First-principles data

Q: What does PBEsol on r2SCAN geometries give for one extra Co atom in a BPSG network with three B and two P to every 14 Si (defect charge +1, ensemble average over cells) (remark: not checked against measurements; the glass is a bond-switching model)?
A: The barrier to migrate 10 Å from its lowest site is 1.58 eV.

Task: estimate the DFT-r2SCAN result for Rh_i in a-SiBCN:H (8% H) (defect charge 0, ensemble average over cells) (remark: not checked against measurements; the glass is a bond-switching model; the guest binds to a flaw of the glass in some cells; charge or spin leaves the guest in some cells; may be too low, as a lower state was found).
Answer: barrier to migrate 10 Å from its lowest site 2.75 eV

Task: estimate the r2SCAN+rVV10 on r2SCAN geometries result for ordinary-density a-SiO2 from a bond-switching model, with one extra Ni atom (defect charge +1, ensemble average over cells) (remark: not checked against measurements; the glass is a bond-switching model).
Answer: barrier to migrate 10 Å from its lowest site 0.85 eV

Q: What does PBEsol on r2SCAN geometries give for one Y atom dissolved in the fluorosilicate dielectric (SiOF) with 7% F (defect charge +1, ensemble average over cells) (remark: not checked against measurements; the glass is a bond-switching model; charge or spin leaves the guest in some cells; a lower path may be missing; an electronic state is unsure)?
A: The barrier to migrate 10 Å from its lowest site is 2.69 eV.

Q: What does PBEsol on r2SCAN geometries give for interstitial Al in amorphous GeSe2 (defect charge +1, ensemble average over cells) (remark: not checked against measurements; a learned potential made the glass; the guest binds to a flaw of the glass in some cells; a lower path may be missing)?
A: The barrier to migrate 10 Å from its lowest site is 2.17 eV.

Q: What does r2SCAN+rVV10 on r2SCAN geometries give for an extra Mn atom in amorphous Al2O3 (charge 0, mean over cells) (remark: not checked against measurements; a learned potential made the glass; charge or spin leaves the guest in some cells; an electronic state is unsure; a lower path may be missing)?
A: The barrier to migrate 10 Å from its lowest site is 2.52 eV.

Task: estimate the PBEsol on r2SCAN geometries result for interstitial Rh in amorphous MgAl2O4 (defect charge +1, ensemble average over cells) (remark: not checked against measurements; a learned potential made the glass; an electronic state is unsure; a lower path may be missing).
Answer: barrier to migrate 10 Å from its lowest site 1.94 eV

Q: What does HSE06 on r2SCAN geometries give for an extra Na atom in amorphous Sc2O3 (charge +1, mean over cells) (remark: not checked against measurements; a learned potential made the glass; a lower path may be missing)?
A: The barrier to migrate 10 Å from its lowest site is 1.98 eV.

Q: What does r2SCAN+rVV10 on r2SCAN geometries give for interstitial Pd in amorphous InGaZnO4 (defect charge +2, ensemble average over cells) (remark: not checked against measurements; a learned potential made the glass; a saddle is unconfirmed; a lower path may be missing)?
A: The barrier to migrate 10 Å from its lowest site is 2.94 eV.

Q: What does DFT-r2SCAN give for a single Ti interstitial in amorphous SiOₓ, x = 1.5 (defect charge +1, ensemble average over cells) (remark: not checked against measurements; the glass is a bond-switching model; charge or spin leaves the guest in some cells; an electronic state is unsure)?
A: The barrier to migrate 10 Å from its lowest site is 1.47 eV.

Q: What does r2SCAN+rVV10 on r2SCAN geometries give for an extra Ti atom in amorphous LaAlO3 (charge +4, mean over cells) (remark: not checked against measurements; a learned potential made the glass; a lower path may be missing)?
A: The barrier to migrate 10 Å from its lowest site is 4.14 eV.

Task: estimate the r2SCAN+rVV10 on r2SCAN geometries result for one Pt atom dissolved in the fluorosilicate dielectric (SiOF) with 7% F (defect charge 0, ensemble average over cells) (remark: not checked against measurements; the glass is a bond-switching model).
Answer: barrier to migrate 10 Å from its lowest site 1.36 eV

Task: estimate the DFT-r2SCAN result for ordinary-density a-SiO2 from a bond-switching model, with one extra W atom (defect charge 0, ensemble average over cells) (remark: not checked against measurements; the glass is a bond-switching model; a lower path may be missing; an electronic state is unsure).
Answer: barrier to migrate 10 Å from its lowest site 3.63 eV

Task: estimate the HSE06 on r2SCAN geometries result for interstitial Mo in amorphous Ta2O5 (defect charge +5, ensemble average over cells) (remark: not checked against measurements; a learned potential made the glass; a lower path may be missing; a saddle is unconfirmed).
Answer: barrier to migrate 10 Å from its lowest site 3.32 eV

Task: estimate the DD-PBE0 on r2SCAN geometries result for interstitial Pd in amorphous HfO2 (defect charge 0, ensemble average over cells) (remark: not checked against measurements; a learned potential made the glass; may be too low, as a lower state was found).
Answer: barrier to migrate 10 Å from its lowest site 2.38 eV